## 4H-SiC, Cl-vacancy pair (Cl$_\text{C}$–V$_\text{C}$), at two h-type C lattice sites, spin moment 0 μB in the +1 charge state and 1 μB in the 0 charge state
hybrid DFT (HSE06) results
remark: such values missed their lab check
ΔE$_{rel}$ at q = +1, initial geometry q = 0: 0.70 eV
S (q = +1, from the q = 0 geometry): 13
ħω_eff, charge state q = +1, along the +1/0 configuration coordinate: 52 meV
ΔE$_{rel}$ at q = 0, initial geometry q = +1: 0.44 eV
S (q = 0, from the q = +1 geometry): 8.4
ħω_eff, charge state q = 0, along the +1/0 configuration coordinate: 47 meV